We ran DFT (r2SCAN) on Mo(N) Σ3 (111)/[1-10] symmetric tilt grain boundary, bcc Mo host with N at the boundary (0.69 nm² per solute atom) (remark: this method missed its lab check) and found that its segregation energy from an interstitial site in bulk Mo (negative if bound) (most stable site) is -2.46 eV.